Q: What does DFT-PBEsol give for TaMoV<sub>2</sub>GeSi (space group Pm)?
A: The ΔH<sub>f</sub> is -0.4 eV per atom.

Q: What does MEAM (force field) give for CoPt3 (space group Pm-3m) (+1% biaxial strain in the (110) plane)?
A: The strain energy is 3.070 meV atom⁻¹ and the mean biaxial stress (tension positive) is 3.420 GPa.

Q: What does DFT-PBEsol give for the hafnium carbide Hf<sub>3</sub>C<sub>2</sub> (space group P-3m1)?
A: The ΔH<sub>f</sub> is -0.8 eV per atom.

Q: What does DFT-r2SCAN give for ordered AgCl<sub>0.5</sub>I<sub>0.25</sub>Br<sub>0.25</sub> (space group Ama2)?
A: The volume is 30 Å^3/atom.

Task: estimate the PET-OMat-S (machine-learned potential) result for Au5In2Sn (space group I4/mmm).
Answer: volume 21 Å^3/atom

Q: What does DFT-r2SCAN give for the hafnium titanium niobium nitride Hf<sub>2</sub>Ti<sub>2</sub>NbN<sub>5</sub> (space group R-3m)?
A: The volume is 11 Å^3/atom.

Q: What does TASK give for C<sub>8</sub>H<sub>12</sub>O<sub>4</sub> (space group P-1) (under 8 GPa pressure)?
A: The electron effective mass is 2.56 mₑ.

Task: estimate the rev-vdW-DF2 result for Ga2TeSe (space group P-3m1) (at 8 GPa).
Answer: volume 23 Å^3/atom